Computed values

- SrBa5C12O12N12 (No. 2): r2SCAN+rVV10 calculated band gap 5.0 eV